First-principles data

With transition-state theory on r2SCAN+rVV10, we obtain for the reaction O-H* + HfCp2Me2 → O-Hf(C5H5)2Me* + CH4 (HfCp2Me2 = bis(cyclopentadienyl)dimethylhafnium) at a full inhibitor layer of (dimethylamino)trimethylsilane (bound by SiMe3(NMe2) + H* → SiC3H9* + C2H7N; 2.8 per nm²), less one molecule per cell, on a-SiO2 with a surface OH coverage of 4.1 per nm² (A = 1.45 nm², P = 10 Pa) (remark: not checked against measurements; one patch of a glass that a learned potential made; the slab has a lower form; with estimated vibrations) a lg(r_net / s⁻¹) per site, competing pathways excluded, T = 150 °C of -5.6, a lg(r_net / s⁻¹) per site, competing pathways excluded, T = 250 °C of -5.0 and a lg(r_net / s⁻¹) per site, competing pathways excluded, T = 350 °C of -4.5.